When a Ga atom (with a share of the trapped electrons; neighbours O at 1.88, 1.89 and 2.04 Å; nearest metal Zn at 2.87 Å; 1.6 Å from the defect) at an O vacancy (charge 0; the missing O was bonded to 1 In, 2 Ga and 1 Zn; nearest metals Ga at 1.6 Å, In at 2.1 Å, Ga at 2.2 Å, Zn at 2.5 Å and Ga at 2.9 Å) in amorphous InGaZnO4 of low density (4.75 g/cm³) is calculated with LAK on r²SCAN geometries (remark: such values missed their lab check; a learned potential made the glass; the sign means little, as η is near 1), the ⁷¹Ga QCC (C_Q) is -23.9 MHz and the quadrupolar asymmetry parameter ηQ is 0.99.